Calculated properties

Within harmonic transition-state theory on rev-vdW-DF2, N2H4* dissociation to 2 NH2* on Mo(110) pre-covered with 6.2 I atoms/nm² (1.12 nm² cell) (remark: this method missed its lab check on clean surfaces' barriers; only an estimate, as no saddle converged) is found to have a log10 of the forward rate constant in s⁻¹ (200 °C) of 7.1, a log10 of the forward rate constant in s⁻¹ (300 °C) of 8.3, a log10 of the forward rate constant in s⁻¹ (400 °C) of 9.1 and a log10 of the backward rate constant in s⁻¹ (300 °C, per site at unit coverages) of -14.1.
Within harmonic transition-state theory on r2SCAN+rVV10//rev-vdW-DF2, Zn(C2H5)F* → Zn(C2H5)* + F* on Pt(111) (remark: the same calculation in rev-vdW-DF2 missed its lab check on barriers) is found to have a log10 of the forward rate constant in s⁻¹ (200 °C) of 8.1, a log10 of the forward rate constant in s⁻¹ (300 °C) of 8.9, a log10 of the forward rate constant in s⁻¹ (400 °C) of 9.5, a log10 of the backward rate constant in s⁻¹ (300 °C, per site at unit coverages) of 11.8 and a log10 of the reaction probability per collision from the gas (300 °C) of 0.0.
the surface step AlH(N(CH3)2)2* → AlH(N(CH3)2)* + N(CH3)2* on the Al/Ru-terminated RuAl(110) surface was studied in harmonic transition-state theory on optB88-vdW//rev-vdW-DF2 (remark: the same calculation in rev-vdW-DF2 missed its lab check on barriers), where its log10 of the forward rate constant in s⁻¹ (200 °C) equals 7.3, its log10 of the forward rate constant in s⁻¹ (300 °C) equals 8.6, its log10 of the forward rate constant in s⁻¹ (400 °C) equals 9.4, its log10 of the backward rate constant in s⁻¹ (300 °C, per site at unit coverages) equals 10.4 and its log10 of the reaction probability per collision from the gas (300 °C) equals 0.0.
the bimolecular surface step from Al(N(CH3)2)3* + Ti(CH3)Cl3* to Al(N(CH3)2)3Cl* + Ti(CH3)Cl2* on Al3Ti(110) terminated by Al atoms was studied in harmonic transition-state theory on optB88-vdW//rev-vdW-DF2 (remark: the same calculation in rev-vdW-DF2 missed its lab check on barriers), where its log10 of the forward rate constant in s⁻¹ (200 °C, per site at unit coverages) equals 0.3, its log10 of the forward rate constant in s⁻¹ (300 °C, per site at unit coverages) equals 2.6, its log10 of the forward rate constant in s⁻¹ (400 °C, per site at unit coverages) equals 4.3 and its log10 of the backward rate constant in s⁻¹ (300 °C, per site at unit coverages) equals 7.3.
Within harmonic transition-state theory on rev-vdW-DF2, the reaction MeCpH* → (MeCp)* + H* on Al-terminated D023-ZrAl3(110) (MeCpH: 1-methylcyclopentadiene) (remark: this method missed its lab check on barriers) is found to have a log10 of the forward rate constant in s⁻¹ (200 °C) of 6.3, a log10 of the forward rate constant in s⁻¹ (300 °C) of 7.7, a log10 of the forward rate constant in s⁻¹ (400 °C) of 8.7, a log10 of the backward rate constant in s⁻¹ (300 °C, per site at unit coverages) of 2.8 and a log10 of the reaction probability per collision from the gas (300 °C) of -0.7.
Within harmonic transition-state theory on rev-vdW-DF2, the decomposition of surface-bound Ir(CH2CHCH2)(CO)3 to surface-bound Ir(CH2CHCH)(CO)3 and H on Ir(211) with 2.2 coadsorbed CH2CHCH2 per nm² (1.82 nm² cell) (remark: this method missed its lab check on clean surfaces' barriers; it may split as it lands; may be too fast, as any rise to the separated fragments isn't counted) is found to have a log10 of the forward rate constant in s⁻¹ (200 °C) of 7.6, a log10 of the forward rate constant in s⁻¹ (300 °C) of 8.5 and a log10 of the forward rate constant in s⁻¹ (400 °C) of 9.1.
the reaction HCl* → Cl* + H* on Si-terminated NiSi2(111) precovered with 5.2 Cl per nm² (1.15 nm² cell) was studied in harmonic transition-state theory on r2SCAN+rVV10//rev-vdW-DF2 (remark: the same calculation in rev-vdW-DF2 missed its lab check on clean surfaces' barriers), where its log10 of the forward rate constant in s⁻¹ (200 °C) equals 9.4, its log10 of the forward rate constant in s⁻¹ (300 °C) equals 9.9, its log10 of the forward rate constant in s⁻¹ (400 °C) equals 10.3 and its log10 of the backward rate constant in s⁻¹ (300 °C, per site at unit coverages) equals 0.9.
HCHO(ads) → CH2(ads) + O(ads) on Ru(0001) with 1.3 nm⁻² of preadsorbed 2,4-dimethylpentadienyl (1.59 nm² cell, dmpd: 2,4-dimethylpentadienyl) was studied in harmonic transition-state theory on r2SCAN+rVV10//rev-vdW-DF2 (remark: the same calculation in rev-vdW-DF2 missed its lab check on clean surfaces' barriers), where its log10 of the forward rate constant in s⁻¹ (200 °C) equals 1.9, its log10 of the forward rate constant in s⁻¹ (300 °C) equals 3.9, its log10 of the forward rate constant in s⁻¹ (400 °C) equals 5.4 and its log10 of the backward rate constant in s⁻¹ (300 °C, per site at unit coverages) equals -7.2.
the reaction AlH3(N(CH3)3)* → AlH3* + N(CH3)3* on Al/Ir-terminated IrAl(110) precovered with 9.8 F per nm² (1.02 nm² cell) was studied in harmonic transition-state theory on r2SCAN+rVV10//rev-vdW-DF2 (remark: the same calculation in rev-vdW-DF2 missed its lab check on clean surfaces' barriers; the surface itself rearranges; a bond is so stretched that an adsorbate may be little more than its pieces; the layer rearranges into a lower form than its reference; it may split as it lands; the layer has a lower arrangement that the search missed; counts from the reactant's rearranged layer; the search may have missed a lower arrangement of the layer; may include a further rebuilding of the surface; no saddle was found on the path; may be too fast, as any rise to the separated fragments isn't counted), where its log10 of the forward rate constant in s⁻¹ (200 °C) equals 4.4, its log10 of the forward rate constant in s⁻¹ (300 °C) equals 6.4 and its log10 of the forward rate constant in s⁻¹ (400 °C) equals 7.9.
hydrogen transfer to the surface (Si3H8* → SiH3SiH2SiH2* + H*) on Si-terminated NbSi2(10-12) with an initial Si adatom density of 13.7 nm⁻² (1.53 nm² cell) was studied in harmonic transition-state theory on r2SCAN+rVV10//rev-vdW-DF2 (remark: the same calculation in rev-vdW-DF2 missed its lab check on clean surfaces' barriers; the layer has a lower arrangement that the search missed), where its log10 of the forward rate constant in s⁻¹ (200 °C) equals 6.2, its log10 of the forward rate constant in s⁻¹ (300 °C) equals 7.1, its log10 of the forward rate constant in s⁻¹ (400 °C) equals 7.8, its log10 of the backward rate constant in s⁻¹ (300 °C, per site at unit coverages) equals -1.7 and its log10 of the reaction probability per collision from the gas (300 °C) equals -4.7.
Within harmonic transition-state theory on rev-vdW-DF2, the step RhCl(CO)2* + Al* → Rh(CO)2* + AlCl* on Rh(211) with a preadsorbed Al coverage of 5.6 nm⁻² (1.07 nm² cell) (remark: this method missed its lab check on clean surfaces' barriers; a ligand is bound by another atom than usual; an adsorbed state may be short-lived; it may split as it lands; may be too fast, as any rise to the separated fragments isn't counted) is found to have a log10 of the forward rate constant in s⁻¹ (200 °C, per site at unit coverages) of 11.2, a log10 of the forward rate constant in s⁻¹ (300 °C, per site at unit coverages) of 11.6 and a log10 of the forward rate constant in s⁻¹ (400 °C, per site at unit coverages) of 11.8.
Within harmonic transition-state theory on rev-vdW-DF2, the reaction SiCl4* → SiCl3* + Cl* on Si-terminated tetragonal WSi2(112) precovered with 6.4 Br per nm² (1.24 nm² cell) (remark: this method missed its lab check on clean surfaces' barriers; the surface itself rearranges; the layer rearranges into a lower form than its reference; the layer has a lower arrangement that the search missed; counts from the reactant's rearranged layer; the top may be too high, as its layer is in a higher form than the reactant's; may be too fast, as any rise to the separated fragments isn't counted) is found to have a log10 of the forward rate constant in s⁻¹ (200 °C) of -7.3, a log10 of the forward rate constant in s⁻¹ (300 °C) of -4.0 and a log10 of the forward rate constant in s⁻¹ (400 °C) of -1.6.
the reaction Co(iPr-amd)2* → Co(CH3CH(CH3)NC(CH3)NC(CH3)CH3)(iPr-amd)* + H* on Co/Si-terminated CoSi(100) precovered with 3.8 I per nm² (1.56 nm² cell, iPr-amd: N,N'-diisopropylacetamidinate) was studied in harmonic transition-state theory on RPBE//rev-vdW-DF2 (remark: the program warned about an electronic state; the search may have missed a lower arrangement of the layer; may be too fast, as any rise to the separated fragments isn't counted; may be bound too weakly, as this method favours another spin; the reactant is unbound in this method, so this means little), where its log10 of the forward rate constant in s⁻¹ (200 °C) equals -4.0, its log10 of the forward rate constant in s⁻¹ (300 °C) equals -1.2 and its log10 of the forward rate constant in s⁻¹ (400 °C) equals 0.8.
CH3C(O)CC(CH3)O* → CH3CCC(CH3)O* + O* on Co/Si-terminated CoSi2(110) was studied in harmonic transition-state theory on rev-vdW-DF2 (remark: this method missed its lab check on barriers; the surface itself rearranges), where its log10 of the forward rate constant in s⁻¹ (200 °C) equals 7.4, its log10 of the forward rate constant in s⁻¹ (300 °C) equals 8.4 and its log10 of the forward rate constant in s⁻¹ (400 °C) equals 9.2.
CCC* → C2* + C* on Ni(111) was studied in harmonic transition-state theory on RPBE//rev-vdW-DF2 (remark: the surface itself rearranges), where its log10 of the forward rate constant in s⁻¹ (200 °C) equals -3.7, its log10 of the forward rate constant in s⁻¹ (300 °C) equals -0.8 and its log10 of the forward rate constant in s⁻¹ (400 °C) equals 1.2.
Within harmonic transition-state theory on optB88-vdW//rev-vdW-DF2, AlI3* → AlI2* + I* on NiAl(110) (Al/Ni-terminated) with 1.2 nm⁻² of preadsorbed N,N'-diisopropylacetamidinate (1.64 nm² cell, iPr-amd: N,N'-diisopropylacetamidinate) (remark: the same calculation in rev-vdW-DF2 missed its lab check on clean surfaces' barriers; a bond is so stretched that an adsorbate may be little more than its pieces; an adsorbed state may be short-lived; it may split as it lands; no saddle was found on the path; may be too fast, as any rise to the separated fragments isn't counted) is found to have a log10 of the forward rate constant in s⁻¹ (200 °C) of 13.0, a log10 of the forward rate constant in s⁻¹ (300 °C) of 13.1 and a log10 of the forward rate constant in s⁻¹ (400 °C) of 13.1.
the reaction RuF5* → RuF4* + F* on Ru/Si-terminated CsCl-type RuSi(110) precovered with 7.2 CH3 per nm² (0.97 nm² cell) was studied in harmonic transition-state theory on optB88-vdW//rev-vdW-DF2 (remark: the same calculation in rev-vdW-DF2 missed its lab check on clean surfaces' barriers; the surface itself rearranges; the layer rearranges into a higher form than its reference, and a lower one may exist; the saddle has no imaginary mode on a rigid slab; the saddle is mainly another motion than the bond's breaking; may be too fast, as any rise to the separated fragments isn't counted), where its log10 of the forward rate constant in s⁻¹ (200 °C) equals 8.2, its log10 of the forward rate constant in s⁻¹ (300 °C) equals 9.1 and its log10 of the forward rate constant in s⁻¹ (400 °C) equals 9.8.
Within harmonic transition-state theory on r2SCAN+rVV10//rev-vdW-DF2, the elementary step SiBr2Cl* → SiBr2* + Cl* on the Si-terminated (210) surface of HfSi (cell with b < c < a) (remark: the same calculation in rev-vdW-DF2 missed its lab check on barriers) is found to have a log10 of the forward rate constant in s⁻¹ (200 °C) of 10.4, a log10 of the forward rate constant in s⁻¹ (300 °C) of 10.8, a log10 of the forward rate constant in s⁻¹ (400 °C) of 11.1 and a log10 of the backward rate constant in s⁻¹ (300 °C, per site at unit coverages) of 7.4.
Within harmonic transition-state theory on rev-vdW-DF2, the reaction Ni(Me-amd)* → Ni* + Me-amd* on Al-terminated Ni2Al3(10-11) (Me-amd: N,N'-dimethylacetamidinate) (remark: this method missed its lab check on barriers) is found to have a log10 of the forward rate constant in s⁻¹ (200 °C) of 6.4, a log10 of the forward rate constant in s⁻¹ (300 °C) of 7.4, a log10 of the forward rate constant in s⁻¹ (400 °C) of 8.2 and a log10 of the backward rate constant in s⁻¹ (300 °C, per site at unit coverages) of 5.2.
Within harmonic transition-state theory on r2SCAN+rVV10//rev-vdW-DF2, the reaction Ti(CH3)Cl* → TiCl* + CH3* on Si/Ti-terminated C54-TiSi2(131) (axes a < b < c) (remark: the same calculation in rev-vdW-DF2 missed its lab check on barriers; the surface itself rearranges) is found to have a log10 of the forward rate constant in s⁻¹ (200 °C) of 1.3, a log10 of the forward rate constant in s⁻¹ (300 °C) of 3.4, a log10 of the forward rate constant in s⁻¹ (400 °C) of 4.9 and a log10 of the backward rate constant in s⁻¹ (300 °C, per site at unit coverages) of 11.3.
Within harmonic transition-state theory on optB88-vdW//rev-vdW-DF2, the reaction SiCH3* → CH3* + Si* on Al/Cu-terminated θ-CuAl2(101) (remark: the same calculation in rev-vdW-DF2 missed its lab check on barriers) is found to have a log10 of the forward rate constant in s⁻¹ (200 °C) of 2.7, a log10 of the forward rate constant in s⁻¹ (300 °C) of 4.3, a log10 of the forward rate constant in s⁻¹ (400 °C) of 5.5 and a log10 of the backward rate constant in s⁻¹ (300 °C, per site at unit coverages) of 4.6.
Within harmonic transition-state theory on optB88-vdW//rev-vdW-DF2, SiF3CH3* dissociation to SiF2CH3* and F* on Mo/Si-terminated t-MoSi2(110) (remark: the same calculation in rev-vdW-DF2 missed its lab check on barriers; DFT didn't follow the whole path) is found to have a log10 of the forward rate constant in s⁻¹ (200 °C) of 5.4, a log10 of the forward rate constant in s⁻¹ (300 °C) of 6.6, a log10 of the forward rate constant in s⁻¹ (400 °C) of 7.5, a log10 of the backward rate constant in s⁻¹ (300 °C, per site at unit coverages) of 6.1 and a log10 of the reaction probability per collision from the gas (300 °C) of -5.2.
the reaction cyclo[CH(SiCl2)CHCHCHCH]* → (Cp)* + SiCl2* on Si/Ti-terminated Ti5Si3(0001) was studied in harmonic transition-state theory on r2SCAN+rVV10//rev-vdW-DF2 (remark: the same calculation in rev-vdW-DF2 missed its lab check on barriers; run without spin, with rev-vdW-DF2's change with spin added; the program warned about an electronic state; the saddle has no imaginary mode on a rigid slab; the barrier may be too low, as DFT didn't follow the whole path), where its log10 of the forward rate constant in s⁻¹ (200 °C) equals 11.1, its log10 of the forward rate constant in s⁻¹ (300 °C) equals 11.4, its log10 of the forward rate constant in s⁻¹ (400 °C) equals 11.6 and its log10 of the backward rate constant in s⁻¹ (300 °C, per site at unit coverages) equals 1.2.
Within harmonic transition-state theory on r2SCAN+rVV10//rev-vdW-DF2, the reaction H2* → 2 H* on Al/Rh-terminated RhAl(110) precovered with 13.8 H per nm² (1.01 nm² cell) (remark: the same calculation in rev-vdW-DF2 missed its lab check on clean surfaces' barriers; getting through the layer probably has a higher barrier) is found to have a log10 of the forward rate constant in s⁻¹ (200 °C) of 10.7, a log10 of the forward rate constant in s⁻¹ (300 °C) of 10.5, a log10 of the forward rate constant in s⁻¹ (400 °C) of 10.4, a log10 of the backward rate constant in s⁻¹ (300 °C, per site at unit coverages) of 11.5 and a log10 of the reaction probability per collision from the gas (300 °C, if the layer doesn't block it) of -1.0.
the reaction Sc(MeCp)3* → Sc(cyclo[C(CH2)CHCHCHCH])(MeCp)2* + H* on Al/Sc-terminated Al3Sc(111) precovered with 6.9 H per nm² (2.03 nm² cell) was studied in harmonic transition-state theory on RPBE//rev-vdW-DF2 (remark: the surface itself rearranges; the barrier may be too high, as the path starts above the reactants' lowest state; the search may have missed a lower arrangement of the layer; may be too fast, as any rise to the separated fragments isn't counted; the reactant is unbound in this method, so this means little), where its log10 of the forward rate constant in s⁻¹ (200 °C) equals -1.9, its log10 of the forward rate constant in s⁻¹ (300 °C) equals 0.7 and its log10 of the forward rate constant in s⁻¹ (400 °C) equals 2.5.
the reaction TiCpCl3* → TiCpCl2* + Cl* on Al-terminated γ-TiAl(110) precovered with 6.6 H per nm² (1.37 nm² cell) was studied in harmonic transition-state theory on optB88-vdW//rev-vdW-DF2 (remark: the same calculation in rev-vdW-DF2 missed its lab check on clean surfaces' barriers; the layer rearranges into a lower form than its reference; counts from the reactant's rearranged layer; the top may be too high, as its layer is in a higher form than the reactant's; may be too fast, as any rise to the separated fragments isn't counted), where its log10 of the forward rate constant in s⁻¹ (200 °C) equals 11.3, its log10 of the forward rate constant in s⁻¹ (300 °C) equals 11.5 and its log10 of the forward rate constant in s⁻¹ (400 °C) equals 11.6.
the reaction ScCl3* + Si* → ScCl2* + SiCl* on Sc/Si-terminated ScSi(010) (axes c < a < b) was studied in harmonic transition-state theory on RPBE//rev-vdW-DF2 (remark: close to its periodic image, so may depend on the cell's size), where its log10 of the forward rate constant in s⁻¹ (200 °C, per site at unit coverages) equals -15.6, its log10 of the forward rate constant in s⁻¹ (300 °C, per site at unit coverages) equals -10.6 and its log10 of the forward rate constant in s⁻¹ (400 °C, per site at unit coverages) equals -7.1.
Within harmonic transition-state theory on r2SCAN+rVV10//rev-vdW-DF2, the conversion of Si2H6* and Cl* to SiH3SiH2* and HCl* on the Si-terminated (210) facet of TiSi (unit cell with b < c < a) (remark: the same calculation in rev-vdW-DF2 missed its lab check on barriers; an adsorbate has partly split; only an estimate, as no saddle converged) is found to have a log10 of the forward rate constant in s⁻¹ (200 °C, per site at unit coverages) of 0.5, a log10 of the forward rate constant in s⁻¹ (300 °C, per site at unit coverages) of 2.6 and a log10 of the forward rate constant in s⁻¹ (400 °C, per site at unit coverages) of 4.1.
Within harmonic transition-state theory on r2SCAN+rVV10//rev-vdW-DF2, SiH2Cl2(ads) → SiHCl2(ads) + H(ads) on Si-terminated Mo3Si(110), N(CH3)2-precovered at 3.7 nm⁻² (1.35 nm² cell) (remark: the same calculation in rev-vdW-DF2 missed its lab check on clean surfaces' barriers; the layer rearranges into a higher form than its reference, and a lower one may exist; the search may have missed a lower arrangement of the layer) is found to have a log10 of the forward rate constant in s⁻¹ (200 °C) of 10.2, a log10 of the forward rate constant in s⁻¹ (300 °C) of 10.7, a log10 of the forward rate constant in s⁻¹ (400 °C) of 11.1, a log10 of the backward rate constant in s⁻¹ (300 °C, per site at unit coverages) of 12.5 and a log10 of the reaction probability per collision from the gas (300 °C, if the layer doesn't block it) of 0.0.
the reaction AlH2(N(CH3)3)* → AlH(N(CH3)3)* + H* on Al/Cu-terminated η2-CuAl(001) (axes b < c < a) was studied in harmonic transition-state theory on optB88-vdW//rev-vdW-DF2 (remark: the same calculation in rev-vdW-DF2 missed its lab check on barriers), where its log10 of the forward rate constant in s⁻¹ (200 °C) equals 6.5, its log10 of the forward rate constant in s⁻¹ (300 °C) equals 7.7, its log10 of the forward rate constant in s⁻¹ (400 °C) equals 8.6 and its log10 of the backward rate constant in s⁻¹ (300 °C, per site at unit coverages) equals 8.3.
the reaction Zr(cyclo[C(CH2)CHCHCHCH])* → Zr* + cyclo[C(CH2)CHCHCHCH]* on Si-terminated ZrSi2(021) (axes c < a < b) was studied in harmonic transition-state theory on RPBE//rev-vdW-DF2 (remark: a much lower path may exist), where its log10 of the forward rate constant in s⁻¹ (200 °C) equals -14.8, its log10 of the forward rate constant in s⁻¹ (300 °C) equals -9.9, its log10 of the forward rate constant in s⁻¹ (400 °C) equals -6.5 and its log10 of the backward rate constant in s⁻¹ (300 °C, per site at unit coverages) equals 5.2.
Within harmonic transition-state theory on r2SCAN+rVV10//rev-vdW-DF2, the reaction N(CH3)2* → CH3NCH2* + H* on Al-terminated Al3Ta(110) precovered with 17.2 Al per nm² (1.4 nm² cell) (remark: the same calculation in rev-vdW-DF2 missed its lab check on clean surfaces' barriers; the barrier may be too high, as the path starts above the reactants' lowest state; the saddle has no imaginary mode on a rigid slab) is found to have a log10 of the forward rate constant in s⁻¹ (200 °C) of -6.1, a log10 of the forward rate constant in s⁻¹ (300 °C) of -2.6 and a log10 of the forward rate constant in s⁻¹ (400 °C) of -0.1.